LiEuGaS3 (C2/m) | r²SCAN | density: 3.27 g/cm³ | energy above competing phases: 193 meV/atom | cohesive energy: 4.00 eV/atom
MgMnBi2 (P-3m1) | r²SCAN | largest atomic moment: 4.00 μB | magnetisation: 0.39 T | size of the spin polarisation at Fermi level: 40 % | lead of parallel spins over the best other order: 38.8 meV per magnetic atom
AcI3 (P6_3/m) | r2SCAN+rVV10 | volume: 41.8 Å³ per atom
SrSO4·2H2O (C2/c) | r2SCAN+rVV10 | formation energy: -1.76 eV per atom